Calculated properties

Q: What does ωB97M-V/SMD//B3LYP-D4 give for the aqueous Ge–O cleavage intermediate of GeH(SiH3)2-OH (cluster model for SiGe) with H3PO4 as the attacking reagent (3 further explicit waters, etchant at 1 mol/L, associative path; at this point: adduct)?
A: The Wiberg bond index (WBI) for the Ge-O bond to the departing group is 0.15, the IAO partial charge of the central Ge is 0.45 e and the leaving-oxygen IAO charge is -0.76 e.

Q: What does TASK on r2SCAN geometries give for cubic SrTiO3 (Pm-3m) with Y on 3.7% of the Sr sites (6.2×10²⁰ cm⁻³) (periodic array of neutral dopants, at the undoped r2SCAN lattice, no spin-orbit coupling) (remark: not checked against measurements; forms that distort the whole host were lower)?
A: The doped-to-undoped band velocity ratio at the Fermi surface, corrected for supercell band folding is 0.99, the spectral weight of the band crossing EF after unfolding is 100 %, the Y-projected weight of the band at EF is 0.2 % and the fraction of the band on the replaced host atom prior to doping, at the Fermi surface is 0.1 %.

Task: estimate the RPBE on rescaled r2SCAN geometries result for an unsupported Ø 0.47 nm nanowire with [100] axial orientation, made of Ni2Si (space group Pnma) (8 atoms per repeat, as Ni5Si3) (remark: not checked against measurements).
Answer: formation energy per atom relative to the bulk compound at 0 K (chemical potential of excess atoms taken from silicon in the diamond structure) 1.070 eV per atom and 0 K surface excess energy per nominal area with a diamond-cubic silicon reservoir for off-stoichiometric atoms 1.81 J/m2

Task: estimate the LAK with a full core hole on r2SCAN geometries result for an O atom (neighbours In at 2.09 Å (which has 4 O), In at 2.14 Å (5 O), In at 2.19 Å (5 O), In at 2.29 Å (6 O); 2.28 Å from the defect) at an O vacancy (charge +2; the missing O was bonded to 4 In; nearest metals In at 2.2 Å, In at 2.4 Å, In at 2.5 Å, In at 2.7 Å and In at 3.6 Å) in amorphous In-Ga-Zn oxide (In:Ga:Zn = 4:1:1) (1 eV broadening, energy scale calibrated to ZnO's measured peak) (remark: such values missed their lab check; a learned potential made the glass).
Answer: O K-edge absorption onset at a cross section of 0.25 Mb 531.78 eV, normalized first moment of the O K-edge XAS spectrum over 528–548 eV 538.32 eV, O K-edge NEXAFS peak position (1st of 3) 533.5 eV, O K-edge NEXAFS peak energy (2nd peak out of 3) 538.4 eV and hν at O K-edge XAS peak 3 of 3 540.1 eV

Task: estimate the LAK on r2SCAN geometries result for an O atom (bonded to 2 Ga and 1 Zn; 3.59 Å from the defect) at an O vacancy (charge +2; the missing O was bonded to 2 Ga and 2 Zn; nearest metals Ga at 2.1 Å, Zn at 2.2 Å, Ga at 2.4 Å, Ga at 3.5 Å and Zn at 3.5 Å) in amorphous oxide of Ga and Zn in the atomic ratio 2:1 (remark: such values missed their lab check; a learned potential made the glass; includes a lasting rearrangement of the glass).
Answer: ¹⁷O QCC (C_Q) 4.88 MHz

Q: What does HSE06 on r2SCAN geometries give for an O atom (bonded to 1 In and 3 Zn at 1.93 to 2.20 Å) in amorphous In-Ga-Zn oxide (In:Ga:Zn = 2:1:3) (defect-free, quenched sample 7) (remark: such values missed their lab check; a learned potential made the glass)?
A: The ¹⁷O QCC (C_Q) is -1.75 MHz.

Q: What does GGA-PBEsol give for adsorbed Cl* on the (111) facet of Co (space group Fm-3m) (unreconstructed, with the B step (close-packed, with a triangular microfacet), on the vicinal (332) surface with terraces 11.3 Å wide, one Cl per 7.3 Å of step, with Cl at the step, in an hcp hollow, bonded to 1 Co of the step's edge and 2 Co of the terrace)?
A: The height relative to the unrelaxed step edge is 1.76 Å, the lateral offset from the unrelaxed step edge toward the lower terrace is -1.28 Å and the minimum Cl-Co distance is 2.26 Å.

Q: What does transition-state theory on RPBE with r2SCAN+rVV10's prefactor give for an In monomer on Al(111) (remark: the same calculation in r2SCAN+rVV10 missed its lab check on barriers; only a scale, as the barrier is under 3 kT)?
A: The adatom hop rate per path along the easy diffusion direction at 25 °C is 3.2e+11 s⁻¹, the adatom hop rate per path along the easy diffusion direction at 100 °C is 4e+11 s⁻¹, the adatom hop rate per path along the easy diffusion direction at 250 °C is 5.2e+11 s⁻¹ and the adatom hop rate per path along the easy diffusion direction at 400 °C is 6e+11 s⁻¹.

Q: What does ωB97M-V/SMD//B3LYP-D4 give for Zn-O bond breaking in Zn(OH)(H2O)2-OIn(OH)2(H2O) by aqueous oxalic acid, (COOH)2, as a cluster model of an oxide of In, Ga, Zn or Sn (IGZO, ITO and the like) (3 further explicit waters, etchant at 1 mol/L, a path on which the metal first binds the new group) (remark: this method missed its lab check; the change with temperature is unreliable; the metal has fewer neighbors than in many solids, so may react far more easily than its film; the metal may hold too few waters; ωB97M-V's barriers on metals are below measured ones; forms with a further bridge, which can be much lower, were left out)?
A: The Gibbs energy of activation at 80 °C taken as the largest increase from the reactants or any preceding minimum is 30.7 kJ mol⁻¹ and the per-bond log10 TST rate (rate in s⁻¹) for 1 M etchant at T = 80 °C is 8.3.

Q: What does GGA-PBEsol give for the band of the Si-Cl stretch of Cl bonded to Si (one mode per cell) at the reacting site before the step Cl* + H* → HCl(g) (at neighbouring atoms of two dimers in one row (Si-Cl and Sn-H)) on otherwise clean Si(001)-(2×1) surface (2.4 nm² cell) (remark: not checked against measurements)?
A: The IR band intensity per simulation cell (electric field along the surface normal) is 28 km/mol.

Task: estimate the r²SCAN result for a Zn atom (bonded to 4 O at 1.89 to 1.99 Å) in amorphous Ga-Zn oxide (Ga:Zn = 1:1) (defect-free, quenched sample 3) (remark: such values missed their lab check; a learned potential made the glass).
Answer: nuclear quadrupole coupling constant C_Q of ⁶⁷Zn -10.4 MHz and asymmetry parameter η of the electric field gradient tensor 0.58

Task: estimate the r2SCAN+rVV10 with PBEsol's Born charges and ε∞ result for BaTiO3 perovskite with 2 In on Ti sites and 1 oxygen vacancy per 8 f.u. (lowest arrangement found, stress-free, space group P1, pseudocubic axes a ≤ b ≤ c, single domain at 0 K and fixed strain) (remark: this method missed its lab check).
Answer: effective k value along c over ±1 MV/cm 30.3, dielectric polarization induced by a c-axis bias of 1 MV/cm of the stiffer polarity 2.35 μC cm⁻², stored energy density at 1 MV/cm along c (stiffer field polarity) 1.16 J/cm³, field-induced polarization at 1 MV/cm along c (softer field polarity) 2.83 μC cm⁻² and capacitive energy density at a c-axis field of 1 MV/cm (dielectrically softer polarity) 1.48 J/cm³

Task: estimate the PBEsol on r2SCAN+rVV10 geometries result for a shorted capacitor of polar (Pca21) ZrO2 (001) between Ti-ended TiN(111) electrodes (8 cation planes thick, rock-salt TiN strained to fit the film, abrupt single-domain model, polarization counted from cubic fluorite, with 1/2 O added and 1/2 H added for each outermost cation at its top interface) (remark: not checked against measurements; a band edge is near the Fermi level in r2SCAN+rVV10, so carriers may spill into the film; electrons in the film probably pin an interface's barrier).
Answer: ferroelectric modulation of the two-interface mean electron barrier (P↑ minus P↓) 0.20 eV

Q: What does r2SCAN on HSE06 geometries give for the Ca-H pair (Ca_Zr–H_i) in monoclinic ZrO2 (space group P21/c) (charge 0, spin 1/2, about C1 symmetry, nucleus: Zr with 7 O at 2.09 to 2.17 Å, 2.09 Å from the atom with the most spin) (remark: this charge is never the stable one; the isotropic part is numerically unsure by about 3 MHz; the isotropic part lacks core polarization; in a test radical the isotropic part was over 25% off the all-electron value)?
A: The isotropic hyperfine parameter a for zirconium-91 is 12.2 MHz.

Q: What does DD-r2SCAN give for the Be-Ge pair (BeGa–GeGa) in wurtzite GaN (space group P63mc) (in its lowest form at each charge) (remark: not checked against measurements)?
A: The lowest eigenvalue of the elastic dipole tensor in charge state 0 (positive for lattice expansion) is -11.1 eV, the intermediate eigenvalue of the elastic dipole tensor in charge state 0 (positive for lattice expansion) is -10.8 eV and the elastic dipole tensor, max. principal value (q = 0, > 0 for expansion) is -9.7 eV.

Q: What does HSE give for Fe incorporated on the Si sublattice (FeSi) in zinc-blende SiGe (space group F-43m) (an ordered alloy, charge 0, spin 2, about C3v symmetry, nucleus: Fe with 4 Ge at 2.42 to 2.47 Å, part of the defect and with the most spin)?
A: The ∫(ρ↑ − ρ↓) dV over the atom's Voronoi cell is 3.735 electrons, the atomic s spin population ρs (PAW sphere) is 0.030 electrons, the net p-electron spin within the atom's projector augmented-wave sphere is 0.093 electrons and the d-orbital spin population in the atom's PAW sphere is 3.351 electrons.

Q: What does RPBE//rev-vdW-DF2 give for the reaction 3 HfCpCl3(g) + 11/2 (CH3)2NNH2(g) → Hf3N4(s) + 3 CpH(g) + 11/2 CH3NCH2(g) + 3/2 H2(g) + 1/2 N2(g) + 9 HCl(g) + 1/2 NH3(g) (remark: this method missed its lab check, putting depositions too far uphill)?
A: The ΔE_rxn (electronic) is 7.36 eV, the free energy of reaction, ΔGr, at 200 °C and a partial pressure of 1 bar for each gas is -2.12 eV, the free energy of reaction, ΔGr, at 300 °C and a partial pressure of 1 bar for each gas is -3.69 eV and the free energy of reaction, ΔGr, at 400 °C and a partial pressure of 1 bar for each gas is -5.27 eV.

Task: estimate the optB88-vdW on rev-vdW-DF2 geometries result for an ordered monolayer of the phosphonic acid C8H19O3P (R-PO(OH)2 → RPO3H* + H*, R = octyl, H* on a surface anion) on clean rutile SnO2(110) slab (3.11 molecules per nm², 2 per cell) (remark: not checked against measurements; sensitive to the slab's thickness; a proton has passed between the heads, so the equation gives their average form).
Answer: monolayer formation energy per molecule from the uncoated substrate and the vapor (negative values favorable) -4.23 eV

Task: estimate the HSE result for Hf incorporated on the Ge sublattice (HfGe) in quartz-type GeO2 (charge +1, spin 1/2, about C1 symmetry, nucleus: O with 2 Ge at 1.75 Å, 2.91 Å from the atom with the most spin).
Answer: isotropic ¹⁷O hyperfine constant A_iso -6.96 MHz, axial component of the ¹⁷O hyperfine tensor, (A∥ − A_iso)/2 -3.63 MHz, CQ(¹⁷O) -7.26 MHz, ηQ 0.69, ∫(ρ↑ − ρ↓) dV over the atom's Voronoi cell 0.019 electrons and atomic s spin population ρs (PAW sphere) 0.001 electrons

Q: What does ωB97M-V/SMD//B3LYP-D4 give for aqueous Sc-O scission with the HF/H3O⁺ pair as the etchant (Sc(OH)2(H2O)-OSc(OH)2(H2O) cluster for Sc2O3) (3 further explicit waters, etchant at 1 mol/L, its parts already together, a path on which the metal first binds the new group) (remark: this method missed its lab check; the change with temperature is unreliable; the metal has fewer neighbors than in many solids, so may react far more easily than its film; the metal may hold too few waters; ωB97M-V's barriers on metals are below measured ones; forms with a further bridge, which can be much lower, were left out)?
A: The Gibbs energy of activation at 80 °C taken as the largest increase from the reactants or any preceding minimum is 46.3 kJ mol⁻¹ and the base-10 logarithm of the per-bond Eyring rate in s⁻¹ at 80 °C and a pre-associated etchant concentration of 1 mol L⁻¹ is 6.0.

Task: estimate the HSE result for W_Ga defect near the interface between amorphous Al2O3 and the amorphous InGaZnO4 beneath it (0.6 Å into the amorphous InGaZnO4 from interface 2, at a site bonded to 5 O) (remark: one site in one model; one charge is only metastable; the glass itself may hold the carrier; not converged with the cell's size).
Answer: (+1/0) charge transition level above the VBM of amorphous InGaZnO4 3.29 eV, energy from the +1/0 transition level up to the amorphous InGaZnO4 CBM -0.67 eV, (+1/0) charge transition level above the VBM of amorphous Al2O3 3.17 eV and energy from the +1/0 transition level up to the amorphous Al2O3 CBM 2.27 eV

Q: What does HISS give for nitrogen substituting for oxygen in amorphous gallium zinc oxide with Ga:Zn = 1:2 (Fermi level at the conduction band minimum, against ½N2 and ½O2) (remark: a learned potential made the glass; not checked against measurements, and a related check on crystals missed; a single hole may be bound too weakly)?
A: The σ of the defect formation energy E^f over all sampled sites for q = 0 is 0.21 eV.

Task: estimate the rev-vdW-DF2 result for the reaction Co(tmeda)* → Co(CH3N(CH2)CH2CH2N(CH3)CH3)* + H* on Al/Co-terminated CoAl(110) precovered with 5.5 AlCl per nm² (0.91 nm² cell, tmeda: tetramethylethylenediamine) (remark: this method missed its lab check on clean surfaces' barriers; an adsorbed state may be short-lived).
Answer: Ea from the adsorbed reactant 0.92 eV and Ea,rev (from separately adsorbed products) 0.99 eV

Task: estimate the HSE06 ΔSCF on r2SCAN geometries result for an In atom (with a share of the trapped electrons; neighbours O at 2.10, 2.13, 2.21 and 2.36 Å; nearest metal In at 2.86 Å; 2.94 Å from the defect) at interstitial H (charge -1; as a hydroxyl; nearest metals In at 2.6 Å, Zn at 2.6 Å, Zn at 2.6 Å, In at 2.7 Å and In at 2.8 Å) in amorphous phase of In-Ga-Zn-O with 2:1:2 cation stoichiometry (remark: not checked against measurements; a learned potential made the glass; it may ionize in a larger cell; metals trap two of the electrons, and in HSE06 such forms are almost never as stable as charge +1; without the cell's charged background, about 0.2 eV higher per unit of positive charge).
Answer: core-electron binding energy shift ΔCEBE of In 3d from the In mean in the defect-free film -0.52 eV

Q: What does LAK on r2SCAN geometries give for an In atom (bonded to 6 O; to 5 O without the defect; 2.99 Å from the defect) at interstitial H (charge -1; as a hydroxyl; nearest metals Zn at 2.6 Å, Zn at 2.7 Å, In at 3.0 Å, Ga at 3.5 Å and In at 3.8 Å) in amorphous InGaZnO4 of low density (4.75 g/cm³) (remark: such values missed their lab check, which had only other elements; a learned potential made the glass; the structure isn't a minimum in HSE06; metals trap two of the electrons, and in HSE06 such forms are almost never as stable as charge +1; includes a lasting rearrangement of the glass)?
A: The ¹¹⁵In quadrupolar coupling constant C_Q is -287 MHz.

Q: What does optB88-vdW//rev-vdW-DF2 give for the reaction Ti(CH3CH(CH3)O)* + H* → Ti* + CH3CH(CH3)OH* on Si/Ti-terminated C54-TiSi2(131) (axes a < b < c) (remark: this method puts whole depositions too far uphill)?
A: The reaction energy with each species adsorbed separately is 1.36 eV.

Task: estimate the GGA-PBEsol result for migration of W along a Σ3 [1-10](112) symmetric tilt grain boundary in fcc-Rh (remark: the same calculation in r2SCAN missed its lab check).
Answer: excess energy of W on a substitutional site over the most favorable W configuration there 0.00 eV, energy of the W–vacancy pair on the Rh lattice sites above the W ground-state configuration there 1.62 eV and energy of the W interstitial/interstitialcy relative to the lowest-energy W configuration there 3.04 eV

Q: What does r2SCAN+rVV10 give for the band of the symmetric Ti-F stretch of F bonded to two Ti (mixed with the motion of the slab's own bonds; 6 modes per cell) on fluorinated rutile TiO2(110), with 5.2 terminal F and 5.2 bridging F per nm² (1.1 nm² cell) (remark: such values missed their lab check in r2SCAN+rVV10; one of several forms of this termination; less sure, as it couples to atoms that were held)?
A: The intensity-weighted band center in the harmonic approximation is 546 cm^-1.

Task: estimate the r2SCAN+rVV10 result for rs-AlN with 8.33 cation% B and 8.33 cation% La (stress-free, one quasi-random Al40B4La4N48 cell).
Answer: mean Bader charge on Al atoms 2.52 e, mean Bader charge on La atoms 1.82 e, mean Bader charge on B atoms 2.22 e and mean Bader charge on N atoms -2.44 e

Q: What does r²SCAN give for a Zn atom (bonded to 4 O; 2.49 Å from the defect) at interstitial H (charge -1; as a hydroxyl; nearest metals Zn at 2.5 Å, Zn at 2.6 Å, In at 2.7 Å, In at 2.8 Å and In at 3.1 Å) in amorphous phase of In-Ga-Zn-O with 1:3:6 cation stoichiometry (remark: not checked against measurements; a learned potential made the glass; metals trap two of the electrons, and in HSE06 such forms are almost never as stable as charge +1; without the cell's charged background, about 0.2 eV higher per unit of positive charge; with the core hole its sign may differ)?
A: The ΔEB(Zn 1s, initial state) with respect to the pristine-film Zn average is 0.18 eV and the defect-induced initial-state shift in the Zn 1s binding energy of the same atom is -0.16 eV.

Q: What does PW6B95-D3(BJ)//ωB97X-D3(BJ) give for the gas-phase protolysis YCp3 + HCl → YCp2Cl + CpH (remark: the same calculation in ωB97M-V missed its lab check on activation energies)?
A: The enthalpy of activation at 298 K (singlet pathway, from separated reactants) is -13.1 kJ mol⁻¹.

Q: What does HSE06-D3(BJ)//r2SCAN+rVV10 with a ωB97M-V cluster correction give for the reaction F* + H* → HF(g) (recombinative desorption) at the two atoms of one dimer (Ge-F and Sn-H) on otherwise Cl-covered Ge(001)-2×1 (2.56 nm² cell) (remark: not checked against measurements)?
A: The overall reaction energy, products separated is 1.19 eV, the reaction energy ΔE before by-product desorption, products adsorbed is 0.57 eV and the desorption energy of the gaseous product is 0.63 eV.